r²SCAN+U run on CoIn2SnO6 (R3, No. 146) finished: mean electron mass = 0.24 electron masses